{"formula": "LaSF", "sg": "P63/mmc", "xc": "r2SCAN + spin-orbit coupling", "split-off energy Δso [eV]": 0.17, "VB spin splitting [meV]": 0.00, "k-linear spin-splitting coefficient of the valence band [eV Å]": 0.00, "SOC-induced conduction-band spin splitting [meV]": 0.00, "spin-splitting coefficient α for conduction electrons [eV Å]": 0.00}
{"formula": "MgBe2Se3", "sg": "Cc", "xc": "r2SCAN + spin-orbit coupling", "split-off energy Δso [eV]": 0.41, "VB spin splitting [meV]": 0.00, "k-linear spin-splitting coefficient of the valence band [eV Å]": 0.06, "SOC-induced conduction-band spin splitting [meV]": 0.00}
{"formula": "CsNaPtF6", "sg": "P312", "xc": "r2SCAN + spin-orbit coupling", "split-off energy Δso [eV]": 0.69, "VB spin splitting [meV]": 17, "SOC-induced conduction-band spin splitting [meV]": 18}
{"formula": "RaRhF5", "sg": "Immm", "xc": "r2SCAN + spin-orbit coupling", "split-off energy Δso [eV]": 0.18, "VB spin splitting [meV]": 0.00, "k-linear spin-splitting coefficient of the valence band [eV Å]": 0.00, "SOC-induced conduction-band spin splitting [meV]": 0.00, "spin-splitting coefficient α for conduction electrons [eV Å]": 0.00}
{"formula": "BaAgScSe2S", "sg": "Cmcm", "xc": "r2SCAN + spin-orbit coupling", "split-off energy Δso [eV]": 0.21, "VB spin splitting [meV]": 0.00, "k-linear spin-splitting coefficient of the valence band [eV Å]": 0.00, "SOC-induced conduction-band spin splitting [meV]": 0.00, "spin-splitting coefficient α for conduction electrons [eV Å]": 0.00}
{"formula": "luzonite-type In0.25Ga0.75As", "xc": "r2SCAN + spin-orbit coupling", "split-off energy Δso [eV]": 0.34, "VB spin splitting [meV]": 0.00, "SOC-induced conduction-band spin splitting [meV]": 0.00}
{"formula": "Rb2LiScBr6", "sg": "Fm-3m", "xc": "r2SCAN + spin-orbit coupling", "split-off energy Δso [eV]": 0.28, "VB spin splitting [meV]": 0.00, "k-linear spin-splitting coefficient of the valence band [eV Å]": 0.00, "split-off gap in the conduction band [eV]": 0.029, "SOC-induced conduction-band spin splitting [meV]": 0.00}
{"formula": "BaCaCdSb2", "sg": "Cmc21", "xc": "r2SCAN + spin-orbit coupling", "split-off energy Δso [eV]": 0.61, "VB spin splitting [meV]": 14, "k-linear spin-splitting coefficient of the valence band [eV Å]": 0.51, "SOC-induced conduction-band spin splitting [meV]": 0.00, "spin-splitting coefficient α for conduction electrons [eV Å]": 0.13}
{"formula": "Ca4P6N12S", "sg": "I-43m", "xc": "r2SCAN + spin-orbit coupling", "split-off energy Δso [eV]": 0.007, "VB spin splitting [meV]": 0.00, "SOC-induced conduction-band spin splitting [meV]": 0.00}
{"formula": "vacancy-ordered double perovskite Rb2PdBr6", "xc": "r2SCAN + spin-orbit coupling", "split-off energy Δso [eV]": 0.28, "VB spin splitting [meV]": 0.00, "k-linear spin-splitting coefficient of the valence band [eV Å]": 0.00, "SOC-induced conduction-band spin splitting [meV]": 0.00, "spin-splitting coefficient α for conduction electrons [eV Å]": 0.00}
{"formula": "LaBrCl2", "sg": "P21/m", "xc": "r2SCAN + spin-orbit coupling", "split-off energy Δso [eV]": 0.41, "VB spin splitting [meV]": 0.00, "k-linear spin-splitting coefficient of the valence band [eV Å]": 0.00, "SOC-induced conduction-band spin splitting [meV]": 0.00, "spin-splitting coefficient α for conduction electrons [eV Å]": 0.00}
{"formula": "ordered SrTe0.2Se0.8", "sg": "I4/m", "xc": "r2SCAN + spin-orbit coupling", "split-off energy Δso [eV]": 0.53, "VB spin splitting [meV]": 0.00, "k-linear spin-splitting coefficient of the valence band [eV Å]": 0.00, "SOC-induced conduction-band spin splitting [meV]": 0.00, "spin-splitting coefficient α for conduction electrons [eV Å]": 0.00}
{"formula": "LaAc5P6", "sg": "C2/m", "xc": "r2SCAN + spin-orbit coupling", "split-off energy Δso [eV]": 0.22, "VB spin splitting [meV]": 0.00, "k-linear spin-splitting coefficient of the valence band [eV Å]": 0.00, "SOC-induced conduction-band spin splitting [meV]": 0.00, "spin-splitting coefficient α for conduction electrons [eV Å]": 0.00}
{"formula": "ZnIn2Se4", "sg": "P-42m", "xc": "r2SCAN + spin-orbit coupling", "split-off energy Δso [eV]": 0.37, "VB spin splitting [meV]": 0.00, "k-linear spin-splitting coefficient of the valence band [eV Å]": 0.05, "SOC-induced conduction-band spin splitting [meV]": 0.00, "spin-splitting coefficient α for conduction electrons [eV Å]": 0.05}
{"formula": "K2SiCl6", "sg": "Fm-3m", "xc": "r2SCAN + spin-orbit coupling", "split-off energy Δso [eV]": 0.071, "VB spin splitting [meV]": 0.00, "k-linear spin-splitting coefficient of the valence band [eV Å]": 0.00, "SOC-induced conduction-band spin splitting [meV]": 0.00, "spin-splitting coefficient α for conduction electrons [eV Å]": 0.00}
{"formula": "LaBN2", "sg": "R-3c", "xc": "r2SCAN + spin-orbit coupling", "split-off energy Δso [eV]": 0.096, "VB spin splitting [meV]": 0.00, "k-linear spin-splitting coefficient of the valence band [eV Å]": 0.00, "SOC-induced conduction-band spin splitting [meV]": 0.00, "spin-splitting coefficient α for conduction electrons [eV Å]": 0.00}